{"formula": "rhombohedral At2ClLa", "sg": "R3m, No. 160", "xc": "HSE06+BSE", "remark": "doubtful", "binding energy of the lowest direct exciton [eV]": 0.516, "energy of the lowest bright exciton [eV]": 2.426}